Simulation summary

According to hybrid DFT (HSE06), NaYSe₂ (space group No. 166) has a calculated direct band gap of 3.76 eV.
At the HSEsol level, InAl₃Se₅ (space group No. 155) shows a calculated direct band gap of 2.00 eV, a mass per unit volume of 4.19 g/cm^3 and an energy relative to competing phases of 49 meV atom⁻¹.